Computed values

rearranged NH2/NH-terminated amorphous Si3N4 after replacement of 3.4 NH2/nm² with Cl, 1.16 nm² supercell | r²SCAN+rVV10 (remark: a rebuilt layer, which a real surface needn't reach; from a provisional projection; one patch of a glass that a learned potential made) | initial mean ICOHP of intact Si–N backbonds, surface Si later bonded to 1 added Cl -7.99 eV | final-state average ICOHP of the unbroken back bonds to N of surface Si atoms having 1 added Cl neighbours -8.11 eV